According to DFT-PBE, As substituting for S (next to 4 Cd) in MgCd2S3 [I-4m2] (1 in 15) has a net spin magnetisation per cell of 0.999 Bohr magnetons and a largest atomic spin magnetic moment of 0.234 Bohr magnetons.
According to LDA+U, Zn incorporated on the Cu sublattice (ZnCu) in delafossite YCuO2 [R-3m, rhombohedral] (site fraction 1/7) (remark: doubtful) has a net spin magnetisation per cell of 0.477 Bohr magnetons and a largest atomic spin magnetic moment of 0.128 Bohr magnetons.
According to DFT-PBEsol, Cu incorporated on the Pb sublattice (CuPb) in ScPb2TaO6 [Amm2, orthorhombic] (site fraction 1/8) has a net spin magnetisation per cell of 1 Bohr magnetons and a largest atomic spin magnetic moment of 0.550 Bohr magnetons.
According to DFT-PBE, Al incorporated on the W sublattice (AlW) in WSiO4 [I-4m2, tetragonal] (site fraction 1/4) has a net spin magnetisation per cell of 1 Bohr magnetons.
According to DFT-PBEsol, a neutral In vacancy defect (VIn) in a sheet of InTe (36-atom host supercell) (remark: doubtful: the moment doesn't fit the electron count, so bands are partly filled on this k-mesh) has a net spin magnetisation per cell of 0.826 Bohr magnetons and a largest atomic spin magnetic moment of 0.016 Bohr magnetons.
At the PBE+D4 level, In incorporated on the Si sublattice (InSi) (site 3 of 3) in BaSi2 [Pnma, orthorhombic] (site fraction 1/16) (remark: doubtful) shows a net spin magnetisation per cell of 0.222 Bohr magnetons and a largest atomic spin magnetic moment of 0.112 Bohr magnetons.
At the PBE+D3(BJ) level, Re incorporated on the Mo sublattice (ReMo) in 2H-MoS2 (site fraction 1/8) (remark: doubtful) shows a net spin magnetisation per cell of 0.250 Bohr magnetons and a largest atomic spin magnetic moment of 0.095 Bohr magnetons.
At the PBE+D3(BJ) level, P incorporated on the Se sublattice (PSe) (site 2 of 2) in In4TeSe2S [P3m1, trigonal] (12.5% P-doped) (remark: doubtful: the moment doesn't fit the electron count, so bands are partly filled on this k-mesh) shows a net spin magnetisation per cell of 0.555 Bohr magnetons and a largest atomic spin magnetic moment of 0.042 Bohr magnetons.
According to r²SCAN0, a neutral Ge vacancy in antifluorite Mg2Ge [Fm-3m] (24-atom cell) (remark: doubtful) has a net spin magnetisation per cell of 0.250 Bohr magnetons and a largest atomic spin magnetic moment of 0.003 Bohr magnetons.
At the PBE+U+D3 level, Cu incorporated on the Mg sublattice (CuMg) in cubic perovskite KMgF3 [Pm-3m, cubic] (site fraction 1/7) shows a net spin magnetisation per cell of 1 Bohr magnetons and a largest atomic spin magnetic moment of 0.838 Bohr magnetons.
According to PBE+D3, As incorporated on the Se sublattice (AsSe) (site 4 of 7) in ordered AlSe0.875S0.125 [P3m1, trigonal] (site fraction 1/28) has a net spin magnetisation per cell of 0.999 Bohr magnetons and a largest atomic spin magnetic moment of 0.282 Bohr magnetons.
According to DFT-r2SCAN, Bi incorporated on the Te sublattice (BiTe) (next to 1 Cd and 3 Mg) in MgCd3ZnTe5 [Cm, monoclinic] (site fraction 1/15) has a net spin magnetisation per cell of 1 Bohr magnetons and a largest atomic spin magnetic moment of 0.427 Bohr magnetons.
According to DFT-r2SCAN, a neutral Al vacancy (site 1 of 3) in Al3GaO6 [Cm] (30-atom cell) has a net spin magnetisation per cell of 3 Bohr magnetons and a largest atomic spin magnetic moment of 0.639 Bohr magnetons.
At the DFT-r2SCAN level, a neutral Si vacancy defect (VSi) (site 2 of 5) in ordered Ge0.5Si2.5N4 [Pm, monoclinic] (28-atom host supercell) (remark: doubtful) shows a net spin magnetisation per cell of 4 Bohr magnetons.
At the DFT-PBE level, a neutral N vacancy (site 1 of 8) in Sn3GeSi2N8 [Pm] (28-atom cell) (remark: doubtful) shows a net spin magnetisation per cell of 0.345 Bohr magnetons and a largest atomic spin magnetic moment of 0.109 Bohr magnetons.
At the DFT-PBEsol level, a neutral P vacancy defect (VP) (next to 2 Al and 2 In) in InAl2P3 [Imm2, orthorhombic] (30-atom host supercell) (remark: doubtful) shows a net spin magnetisation per cell of 0.998 Bohr magnetons.
According to DFT-PBEsol, a neutral native Sr interstitial (Sr_i) in Ba2SrHfTi2O9 [P3m1, trigonal] (30-atom host supercell) has a net spin magnetisation per cell of 0.000 Bohr magnetons and a largest atomic spin magnetic moment of 0.000 Bohr magnetons.
According to DFT-PBE, a neutral Cl interstitial in rorisite (CaFCl) [P4/nmm] (48-atom cell) has a net spin magnetisation per cell of 1 Bohr magnetons and a largest atomic spin magnetic moment of 0.345 Bohr magnetons.
At the revPBE level, Cd substituting for Al in AlN [Cmc21] (under +3% of biaxial strain in the (10-10) plane, 12.5% Cd) shows a net spin magnetisation per cell of 1 Bohr magnetons and a largest atomic spin magnetic moment of 0.104 Bohr magnetons.
According to DFT (LDA), Ta incorporated on the Hf sublattice (TaHf) in ordered Hf0.5Ti0.5O2 [P21212, orthorhombic] (site fraction 1/4) has a net spin magnetisation per cell of 1 Bohr magnetons and a largest atomic spin magnetic moment of 0.270 Bohr magnetons.
At the DFT-PBE level, N incorporated on the O sublattice (NO) (next to 3 Ga) in GaAlO3 [Cm, monoclinic] (8.33% N-doped) shows a net spin magnetisation per cell of 1 Bohr magnetons and a largest atomic spin magnetic moment of 0.927 Bohr magnetons.
At the HSE06+D3(BJ) level, a neutral As vacancy defect (VAs) (site 4 of 4) in Ga5AlAs6 [R3, rhombohedral] (48-atom host supercell) (remark: doubtful: the k-mesh, or the interpolation on it, may be too coarse) shows a net spin magnetisation per cell of 1 Bohr magnetons and a largest atomic spin magnetic moment of 0.049 Bohr magnetons.
At the DFT (LDA) level, a neutral Tl vacancy defect (VTl) in a sheet of Tl2O (36-atom host supercell) (remark: doubtful) shows a net spin magnetisation per cell of 0.000 Bohr magnetons and a largest atomic spin magnetic moment of 0.000 Bohr magnetons.
At the DFT-HSE06 level, Si incorporated on the Ga sublattice (SiGa) (next to 1 As and 3 P) in CuPt-ordered GaP0.5As0.5 (25% Si-doped) (remark: doubtful) shows a net spin magnetisation per cell of 0.250 Bohr magnetons and a largest atomic spin magnetic moment of 0.058 Bohr magnetons.